Calculated properties

According to HSE06, trigonal Li₄AgCl₅ (P3m1) has a calculated smallest valence-to-conduction band separation at the same k-point of 3.66 eV and a calculated band gap including spin-orbit coupling of 3.62 eV. At the r2SCAN level, monoclinic Rb₂ZnPd₂O₆ (C2/m) shows a valence-band separation Ev1 − Ev2 of 0.00 eV. At the r2SCAN level, orthorhombic MnFe₁₄Zn (Cmmm) shows a magnetisation μ0M of 2.44 T and a degree of spin polarisation at the Fermi energy of -61 %. According to r2SCAN, orthorhombic MgZr₄In (Cmmm) has an electric field gradient Vzz at Mg of -1.79 ×10²¹ V/m², an asymmetry parameter of the electric field gradient at Mg of 0.04, a Mg quadrupolar coupling constant CQ (absolute value) of 8.59 MHz, a maximum magnesium nuclear quadrupole resonance (NQR) frequency of 2.58 MHz, an electric field gradient Vzz at In of -9.44 ×10²¹ V/m² and an asymmetry parameter of the electric field gradient at In of 0.02. At the r2SCAN shifted to the HSE06 gap level, Lu6NpO12 (R-3) shows a direct absorption onset at α = 1 μm⁻¹ of 3.95 eV, a calculated onset–gap separation (E_onset − E_gap) of 0.21 eV, a direct absorption onset at α = 10 μm⁻¹ of 4.41 eV, an optical absorption coefficient for vertical transitions at a wavelength of 589 nm of 0.00 per μm and a limiting efficiency of a 0.5-micrometre-thick solar cell based on the direct absorption spectrum of 0.1 %. At the HSE06 level, trigonal TlMnTeO₆ (P312) shows a calculated band gap of 0.0 eV. According to r2SCAN, orthorhombic MgInGa₁₄ (Amm2) has a N_5s(EF) of In in states/(eV·In atom) of 0.11, a N_5p(EF) of In in states/(eV·In atom) of 0.27, a N_4s(EF) of Ga in states/(eV·Ga atom) of 0.11 and a N_4p(EF) of Ga in states/(eV·Ga atom) of 0.29. At the r2SCAN+U level, monoclinic Y₂FeAlO₆ (P2₁/c) shows an average iron spin moment with its induced spin polarisation included of 5 μB. At the r2SCAN level, rhombohedral Hf₂FeAl₃ (R-3m) shows a resistivity × MFP, worst axis of 16.4 ×10⁻¹⁶ Ω m² and a current spin polarisation P of 4 %. According to r2SCAN, TiNbVIr (F-43m) has a wavelength of the reflectance dip of 410 nm and a R at the reflectance dip of 56 %. According to r2SCAN, rhombohedral Pu₃PN₃ (R-3) has a ΔEf of -1.4 eV atom⁻¹. At the r2SCAN level, tetragonal Sc₂TiAuN (P4/mmm) shows a Ti–N nearest-neighbor distance of 2.07 Å, a Sc–N nearest-neighbor distance of 2.18 Å and a Sc–Au nearest-neighbor distance of 3.01 Å.